DFT results

Q: What does PET-OMat-S+D3(BJ) (machine-learned potential) give for GaNiNa<sub>2</sub>F<sub>7</sub> (Imma) (remark: not the ground state)?
A: The highest zone-centre vibration of the computed cell is 572.0 cm⁻¹.

Q: What does PET-OMAD-S (machine-learned potential) give for PbGe (F-43m)?
A: The highest zone-centre vibration of the computed cell is 179.9 cm⁻¹.

Task: estimate the PBE result for LiNaI<sub>6</sub>O<sub>16</sub> (P-4).
Answer: highest zone-centre vibration of the computed cell 783.4 cm⁻¹

Task: estimate the MACE-MPA-0 (machine-learned potential) result for NbTiCaBaO<sub>6</sub> (Pmmm).
Answer: highest zone-centre vibration of the computed cell 616.8 cm⁻¹

Q: What does optB88-vdW give for antiperovskite Ca<sub>3</sub>NSb?
A: The highest zone-centre vibration of the computed cell is 444.5 cm⁻¹.

Task: estimate the PET-OMAD-S+D3(BJ) (machine-learned potential) result for MoCrO<sub>6</sub> (Pm).
Answer: highest zone-centre vibration of the computed cell 1041 cm⁻¹

Q: What does PBE give for Sr3Zr2SnO9 (Cmmm)?
A: The highest zone-centre vibration of the computed cell is 788.6 cm⁻¹.

Q: What does Stillinger-Weber (force field) give for ordered CdSe<sub>0.75</sub>S<sub>0.25</sub> (P-43m)?
A: The highest zone-centre vibration of the computed cell is 344.4 cm⁻¹ and the energy of mixing from CdSe and CdS in the F-43m structure is 3.546 meV/atom.

Q: What does PET-OMAD-S (machine-learned potential) give for Al2GaInN4 (Cm, no. 8)?
A: The highest zone-centre vibration of the computed cell is 707.4 cm⁻¹ and the energy of mixing from In3GaN4 and Al3GaN4 in the Cm structure is 43.97 meV/atom.

Q: What does PBE give for gallium(III) phosphide?
A: The highest zone-centre vibration of the computed cell is 352.8 cm⁻¹.

Task: estimate the LDA result for In<sub>4</sub>Sb<sub>2</sub>AsP (P-42m).
Answer: highest zone-centre vibration of the computed cell 286.7 cm⁻¹ and energy of mixing from In4As3P and In4Sb3P in the P-43m structure 11.91 meV/atom

Q: What does r2SCAN give for CsCl-type LiAg (Pm-3m)?
A: The highest zone-centre vibration of the computed cell is 342.4 cm⁻¹.